Computed values

gaseous ZnMe(NEt2), name: (diethylamido)(methyl)zinc
functional: binary-encounter-Bethe (BEB) theory on Hartree-Fock orbitals with an ωB97M-V threshold
remark: not checked against measurements
total electron-impact ionization cross section Q_ion(8 eV): 0.133 Å²
total electron-impact ionization cross section Q_ion(10 eV): 0.585 Å²
total electron-impact ionization cross section Q_ion(12 eV): 1.15 Å²
total electron-impact ionization cross section Q_ion(15 eV): 2.70 Å²
total electron-impact ionization cross section Q_ion(20 eV): 6.63 Å²
total electron-impact ionization cross section Q_ion(30 eV): 12.5 Å²

bixbyite diindium trioxide in No. 206, nearest-neighbor H_i–C_O pair, charge -1, C1 symmetry, local vibrational mode: the highest of 4, mainly a stretch of C-H
functional: r2SCAN
kinetic energy distribution (KED) fraction for the H atom in the defect: 0.93
kinetic energy distribution (KED) fraction for the C atom in the defect: 0.07
vibration angle of the defect's H atom from a ⟨111⟩ direction: 3 °